Simulation summary

- AsNi3S in Pmc2_1: r²SCAN volume 13.8 Å³/atom
- WMoAl10 in P312, Sn substituting for Al (site 1 of 5), 1 in 30: r²SCAN density of states within about 0.4 eV of the Fermi level 0.195 states/eV per atom
- InGa5Al2N8 (indium gallium aluminum nitride) in C222, neutral H interstitial (H_i), 32-site supercell, all Δμ = 0 relative to the elemental phases: r²SCAN+SOC (remark: doubtful: it includes the strain energy of another functional's geometry) formation energy 3.01 eV
- Cd8Zr3TiO16 in P2: GGA-PBEsol hole mass (harmonic mean over directions) 1.667 m_e, median energy of the optical transitions 6.526 eV, energy of mixing from Cd2TiO4 and Cd2ZrO4 in the P4322 structure 3.259 meV/atom
- barium metaniobate (BaNb2O6) in C2/m, (110) face, film 10.8 angstroms in thickness: r²SCAN surface energy 0.62 J/m2
- Sc4RhCo2Zn in R-3m, Ir substituting for Co, 25% Ir: r²SCAN density of states within about 0.4 eV of the Fermi level 0.534 states/eV per atom, spin polarisation near the Fermi level 0.68 %, net spin moment of the cell 1.502 μB, largest spin moment on one atom 1.423 μB
- Cu2ZnGeTe4 in I-42m: B1WC (remark: doubtful) computed widest gap near the Fermi level 0.452 eV, computed gap between filled and empty levels 0.452 eV
- YAgSnTe3 (yttrium silver tin telluride) in P2_1/m, neutral Te vacancy (V_Te) (next to 2 Sn and 3 Y), 24-site supercell, all Δμ = 0 relative to the elemental phases: r²SCAN+SOC formation energy 2.97 eV